When shandite Co₃Sn₂S₂ (without spin polarization) is calculated with DFT (PBEsol), the energy difference ΔE relative to the calculation started from ferromagnetic (FM) order is 11.88 meV per Co atom.